Q: What does HSE06-D3(BJ)//r2SCAN+rVV10 give for the reaction Ga* + 3 F* + 3 HI(g) → Ga vacancy + GaI3(g) + 3 HF(g) at a top Ga atom (originally bonded to 5 F) on GaF₃(01-12) surface at its five-coordinated site (simulation cell with a 2.01 nm² cross-section parallel to the surface) (remark: r2SCAN+rVV10 missed its lab check on which materials etch)?
A: The overall reaction energy per atom removed is 2.18 eV.

Task: estimate the transition-state theory with Eckart tunneling on ωB97M-V//ωB97X-D3(BJ) result for the gas-phase reaction HfI4 + SiCl(OSiH3)3 → HfClI3 + SiI(OSiH3)3 (second reactant: a molecular model of a chloride; surface modeled: silica) (remark: not checked against measurements; another of the model's groups binds in the highest saddle, which may lie too low).
Answer: log₁₀ of the second-order rate constant (cm³ molecule⁻¹ s⁻¹) in the infinite-pressure limit at 100 °C -26.1, log₁₀ of the second-order rate constant (cm³ molecule⁻¹ s⁻¹) in the infinite-pressure limit at 200 °C -24.2, log₁₀ of the second-order rate constant (cm³ molecule⁻¹ s⁻¹) in the infinite-pressure limit at 300 °C -23.0 and log₁₀ of the second-order rate constant (cm³ molecule⁻¹ s⁻¹) in the infinite-pressure limit at 400 °C -22.0

Task: estimate the PBEsol on r2SCAN+rVV10 geometries result for perovskite SrTiO₃:Hf (1 Hf_Ti per 4 f.u.) ((111) film clamped to the lattice of SrRuO3, space group P1, pseudocubic axes a ≤ b ≤ c) (remark: not checked against measurements; for one orientation of the dopants).
Answer: mean Born effective charge Z*aa of Sr 2.50 e, average Born effective charge of Sr along the b axis 2.51 e, avg. Sr Born effective charge (BEC, cc component) 2.60 e, mean Born effective charge Z*aa of Hf 6.40 e, average Born effective charge of Hf along the b axis 6.39 e and avg. Hf Born effective charge (BEC, cc component) 6.53 e

Q: What does HSE06 on r2SCAN+rVV10 geometries give for a free-standing (110) film of 9 cation layers cut from rock salt (Fm-3m) ZnO (bare) (remark: not checked against measurements)?
A: The specific surface energy (mean of both faces) is 1.62 J m-2, the E − E_bulk(wurtzite, P63mc) is 553.6 meV per cation, the energy of the crystal that it was cut from relative to the bulk wurtzite (P63mc) phase is 265.5 meV per cation and the size of the vacuum-level shift from one face to the other is 0.00 eV.

Q: What does transition-state theory on HSE06-D3(BJ)//r2SCAN+rVV10 give for Mo(CO)6 adsorbed on a full inhibitor layer of acetylacetone (enol) (bound by Hacac + NH2* → C5H7O2* + NH3; 3.4 per nm²), less one molecule per cell, on a-Si₃N₄ with 4.3 NH₂/nm² and 4.3 NH/nm² (cell footprint 1.16 nm²) (remark: not checked against measurements; one patch of a glass that a learned potential made; the slab has a lower form; with estimated vibrations)?
A: The kB T² d ln k_des/dT for molecular desorption at 250 °C is 0.50 eV, the log10(k_des/s⁻¹) for molecular desorption at 150 °C is 10.4, the log10(k_des/s⁻¹) for molecular desorption at 250 °C is 11.6 and the log10(k_des/s⁻¹) for molecular desorption at 350 °C is 12.3.

Q: What does transition-state theory on rev-vdW-DF2//r2SCAN+rVV10 give for ethanol adsorbed on bare tungsten(110) (cell footprint 1.13 nm²) (remark: this method missed its lab check on desorption)?
A: The kB T² d ln k_des/dT for molecular desorption at 250 °C is 0.86 eV, the log10(k_des/s⁻¹) for molecular desorption at 150 °C is 6.1, the log10(k_des/s⁻¹) for molecular desorption at 250 °C is 8.0, the log10(k_des/s⁻¹) for molecular desorption at 350 °C is 9.4 and the log10(k_des/s⁻¹) for molecular desorption at 450 °C is 10.3.

Task: estimate the rev-vdW-DF2//r2SCAN+rVV10 result for the reaction Zn (adatom) + Al (top layer) → Zn (top layer) + Al (adatom) (an adatom's exchange into the top layer) on bare AlN(11-20) surface (cell cross-section 1.07 nm² parallel to the surface) (remark: not checked against measurements).
Answer: activation barrier 2.69 eV and Eb,rev from an intermediate state 0.34 eV

Task: estimate the PBE0-D3(BJ)//ωB97X-D3(BJ) result for the gas-phase ion-pair formation e⁻ + GaCl2(dmp) → GaCl2⁻ + dmp⁺ (rearranged) + e⁻ (dmp: 3-dimethylaminopropyl) (remark: not checked against measurements).
Answer: thermochemical threshold at 0 K 6.09 eV

Task: estimate the HSE06-D3(BJ)//r2SCAN+rVV10 result for the etch step F2(g) → F (on a further H) + F (on a further Si), with the surface's Si-H parted, which frees HF (the first reaction of F2 near the Si-Si back bond of (*Si)SiF3; once the site has reacted with 2 HF) on Si(111) covered by 1 ML H (one per top Si atom) (simulation cell with a 1.15 nm² cross-section parallel to the surface) (remark: not checked against measurements).
Answer: ΔE_rxn (separated reactants → product) -6.88 eV

Q: What does r2SCAN+rVV10 give for perovskite BaTiO₃ with 1 Mg and 2 Ta both substituting for Ti per 8 formula units (lowest-energy configuration found, zero stress, space group Cm, pseudocubic axes with a ≤ b ≤ c) (remark: this method missed its lab check; the cell is polar, so this may be a frozen ferroelectric's response)?
A: The soft-mode frequency (E ∥ a) is 114 cm^-1, the ω_soft (E ∥ b) is 89 cm^-1, the ω_soft (E ∥ c) is 89 cm^-1, the soft-mode fraction of the ionic dielectric tensor component ε_ion,aa is 0.42, the ratio of the soft-mode dielectric strength to the ionic permittivity along b is 0.16 and the soft-mode fraction of the ionic dielectric constant along c is 0.16.

Q: What does HSE06 on r2SCAN geometries give for a Ga atom (bonded to 5 O at 1.87 to 2.00 Å) in amorphous In-Ga-Zn oxide (In:Ga:Zn = 4:1:1) (defect-free, quenched sample 3) (remark: such values missed their lab check; a learned potential made the glass)?
A: The ⁷¹Ga quadrupole coupling C_Q (eQV_zz/h) is 14.6 MHz.

Q: What does transition-state theory on r2SCAN+rVV10 give for benzenethiol adsorbed on bare copper(111) (cell footprint 0.88 nm²)?
A: The kB T² d ln k_des/dT for molecular desorption at 250 °C is 1.07 eV, the log10 A (s⁻¹), molecular desorption, 250 °C is 17.1, the log10(k_des/s⁻¹) for molecular desorption at 150 °C is 4.4, the log10(k_des/s⁻¹) for molecular desorption at 250 °C is 6.8, the log10(k_des/s⁻¹) for molecular desorption at 350 °C is 8.5 and the log10(k_des/s⁻¹) for molecular desorption at 450 °C is 9.6.

Task: estimate the optB88-vdW//rev-vdW-DF2 result for the dissociation of Mo(HBr)(NH)* into Mo(NH)* and HBr* on Mo/N-terminated β-Mo₂N(001) (remark: the same calculation in rev-vdW-DF2 missed its lab check).
Answer: forward barrier Ea,fwd, referenced to the adsorbed reactant 0.28 eV

Task: estimate the LAK on r2SCAN geometries result for an O atom (bonded to 2 In and 1 Ga; 2.92 Å from the defect) at an O vacancy holding one H (charge -1; as H on metal; the missing O was bonded to 2 In and 1 Ga; nearest metals Ga at 1.5 Å, In at 1.8 Å, In at 2.3 Å, Zn at 3.1 Å and Zn at 3.2 Å) in amorphous InGaZnO4 (cooled at 3 K/ps) (remark: such values missed their lab check; a learned potential made the glass; it may ionize in a larger cell; metals trap two of the electrons, and in HSE06 such forms are almost never as stable as charge +1).
Answer: oxygen-17 quadrupolar coupling C_Q 3.62 MHz

Q: What does r2SCAN+rVV10 give for wurtzite-type GaN with zinc substituted on 12.5% and zirconium on 12.5% of the cation sites (fully relaxed, single Ga₃₆Zn₆Zr₆N₄₈ SQS, single domain) (remark: not checked against measurements)?
A: The piezoelectric stress coefficient e33 is 1.69 C/m², the piezoelectric stress coefficient e31 is -0.61 C/m², the piezoelectric stress coefficient e15 is -0.29 C/m² and the e31,f piezoelectric coefficient of a substrate-clamped film is -1.29 C/m².

Q: What does optB88-vdW//rev-vdW-DF2 give for the reaction MoOBr2* → MoOBr* + Br* on Si-terminated hexagonal MoSi2(10-11) (remark: the same calculation in rev-vdW-DF2 missed its lab check)?
A: The forward barrier Ea,fwd, referenced to the adsorbed reactant is 0.71 eV.